Simulation summary

When ScHfAu4Si2 (space group Amm2) (-2.4% biaxial strain in the (001) plane, other dimensions held) is calculated with hybrid DFT (HSE06), the computed band gap is 0.00 eV.
We ran hybrid DFT (HSE06) on cubic Cs₂TlAlCl₆ (space group Fm3̄m, cubic) and found that its computed band gap is 4.83 eV.
We ran optB86b-vdW on monoclinic V₂O₅ (space group C2/c, monoclinic) (using the Ta₂O₅ cell parameters) and found that its computed band gap is 1.28 eV. Experimentally, unstrained V2O5 (Pmmn) has a band gap of 2.23 eV.
When MnBGe (space group P21/m) (on the lattice of MnBSi) is calculated with hybrid DFT (HSE06), the computed band gap is 0.00 eV.
We ran hybrid DFT (HSE06) on tetragonal AgNaIn₂Te₄ (space group I4̄, tetragonal) and found that its computed band gap is 1.43 eV.
We ran DFT-LDA on MnZn3Pt12 (space group Im-3m) and found that its computed band gap is 0.00 eV.
When tetragonal Hg₂Zn₅S₇ (space group I4̄m2, tetragonal) (under biaxial strain of -2% in the (001) plane) is calculated with hybrid DFT (HSE06), the computed band gap is 1.70 eV.
We ran r2SCAN+rVV10 on monoclinic C₆H₈N₂O₂ (space group P2₁/c, monoclinic) (at p = 4 GPa) and found that its computed band gap is 2.15 eV.
We ran hybrid DFT (HSE06) on orthorhombic ordered NbSn₁.₅Ge₀.₅ (space group Fdd2, orthorhombic) (uniaxially strained by +1.2% along [001]) and found that its computed band gap is 0.00 eV.
We ran hybrid DFT (HSE06) on Ba2ScNbO6 (space group Amm2) (-4.5% biaxial strain in the (010) plane, other dimensions held) and found that its computed band gap is 2.05 eV.
When CsCl-type CoSi (alternating spin-up and spin-down (110) planes) is calculated with hybrid DFT (HSE06), the computed band gap is 0.00 eV.
When CrW3C2N2 (space group P3m1) is calculated with hybrid DFT (HSE06), the computed band gap is 0.00 eV.